DFT results

Task: estimate the LAK on r2SCAN geometries result for an O atom (bonded to 3 In; 2.96 Å from the defect) at an O vacancy holding one H (charge +1; as H on metal; the missing O was bonded to 2 In and 2 Zn; nearest metals Zn at 1.7 Å, Zn at 1.8 Å, In at 2.5 Å, In at 2.7 Å and Zn at 3.6 Å) in amorphous In-Ga-Zn oxide (In:Ga:Zn = 3:1:1) (remark: such values missed their lab check; a learned potential made the glass).
Answer: C_Q(¹⁷O) 4.81 MHz

Task: estimate the r²SCAN result for C migration by the interstitial mechanism in MoP in P-6m2 (at the highest saddle for diffusion in three dimensions, C next to 1 P and 1 Mo, host P displaced off the lattice sites).
Answer: d$_{min}$(C-P) 1.63 Å, d$_{min}$(C-Mo) 1.89 Å, C offset from the closest perfect-lattice P position (a vacancy) 0.81 Å and jump length of C 1.32 Å

Q: What does PBEsol on HSE06 geometries give for a manganese-for-hafnium substitution (Mn$_{Hf}$) in hafnon (HfSiO$_{4}$) (charge -2, spin 5/2, about D2d symmetry, nucleus: Mn with 8 O at 2.17 to 2.42 Å, part of the defect and with the most spin) (remark: transition-metal guests' couplings missed their lab check; the orbital term is left out, and may be large)?
A: The ⁵⁵Mn Fermi contact parameter is -148 MHz and the axial hyperfine constant b(⁵⁵Mn) (A∥ = A$_{iso}$ + 2b) is -1.14 MHz.

Task: estimate the PBEsol on HSE06 geometries result for N on O's site with added H (charge 0; 1.0 Å into the amorphous InGa3Zn2O8 from the interface; nearest its centre are H at 0.5 Å, N at 0.5 Å and Ga at 2.1 Å) in a stack of a-Al$_{2}$O$_{3}$ on a-InGa$_{3}$Zn$_{2}$O$_{8}$ (remark: atoms' shifts narrowly missed their lab check; one small model of the interface).
Answer: defect-induced initial-state ΔE$_{B}$(Zn 2p) for one atom at a distance of 3.3 Å from the defect center 0.06 eV, defect-induced initial-state ΔE$_{B}$(O 1s) for one atom at a distance of 3.5 Å from the defect center 0.09 eV, defect-induced initial-state ΔE$_{B}$(Al 2p) for one atom at a distance of 3.6 Å from the defect center 0.00 eV and defect-induced initial-state ΔE$_{B}$(O 1s) for one atom at a distance of 3.7 Å from the defect center 0.03 eV

Q: What does r2SCAN ΔSCF on r2SCAN+rVV10 geometries give for a surface Zn atom (bonded to 3 O, and to S of the adsorbate; 0.1 Å above the adsorbate-free surface's top heavy atom; Zn-O 1.96 to 2.09 Å, Zn-adsorbate S 2.34 Å) beside reacted H2S (split into SH (on Zn) and H (on O)) on bare (10$\bar{1}$0) facet of hexagonal wurtzite ZnO (adsorption density 0.75 nm⁻²) (remark: its lab check passed, but had no case like this; its calibration, in a metal, may not carry over; other products may be lower)?
A: The Zn 2p3/2 core-level binding energy (CLBE, from the surface's pre-adsorption vacuum level, aligned to one measured peak) is 1026.91 eV.

Task: estimate the r2SCAN-D4//ωB97X-D3(BJ) result for the gas-phase reaction Hf(N(CH3)2)3Cp + SiH(NH2)3 → HfH(N(CH3)2)3 + Si(NH2)3(cyclo[CHCHCHCHCH]) (second reactant: a molecular model of a hydride on nitride; surface modeled: silicon nitride) (remark: not checked against measurements).
Answer: heat of reaction ΔH at 298 K 145.2 kJ mol⁻¹

Q: What does ωB97M-V/C-PCM//B3LYP-D4 give for OH⁻/N(CH$_{3}$)$_{4}$⁺ attack on the Si–N bond of Si(OSiH$_{3}$)(NH$_{2}$)$_{2}$–NHSiH$_{3}$ (SiON cluster model) in water (associative mechanism, 3 additional explicit waters, preformed etchant complex at 1 mol/L) (remark: this method missed its lab check)?
A: The ΔG of the reactant complex vs. separated reactants (25 °C) is 35.7 kJ mol⁻¹, the ΔG of TS1 for Si-O bond formation at 25 °C with respect to the separate reactants is 50.1 kJ mol⁻¹, the G$_{rel}$ of the 1st intermediate (adduct, T = 25 °C, referenced to separated reactants) is 5.5 kJ mol⁻¹, the free energy of the hydrogen-transfer transition state TS2 with respect to the isolated reactants at 25 °C is 47.6 kJ mol⁻¹, the free energy of intermediate 2 (an adduct) with respect to the isolated reactants at 25 °C is 49.2 kJ mol⁻¹ and the relative Gibbs energy of TS3 (Si-N scission, 25 °C, separated reactants = 0) is 56.6 kJ mol⁻¹.

Q: What does PBEsol ΔSCF on r2SCAN geometries give for a Ru atom (bonded to 1 Si at 2.50 Å and 11 Ru at 2.61 to 2.76 Å; bonded to the added Si; 2.1 Å into the electrode from the electrode's outer plane) at Si on Ru's site (in the electrode's outer plane) in a stack of amorphous SiO$_{2}$ film with Ru(0001) top and bottom electrodes and 1.1 × 10¹⁴ cm⁻² of extra oxygen (remark: atoms' shifts narrowly missed their lab check; one small model of the interface)?
A: The Ru 3d XPS binding energy difference (solid vs. Fermi level minus gas-phase RuO$_{4}$ vs. vacuum level) is -14.71 eV, the shift in the ruthenium 3d binding energy from its average in the interior of the electrode in the structure without the defect is -0.13 eV, the initial-state Ru 3d CLS vs. the mean electrode-interior line without the defect is -0.08 eV and the ΔE$_{B}$(Ru 3d), final-state component, with zero at the mean line inside the electrode of the defect-free stack is -0.05 eV.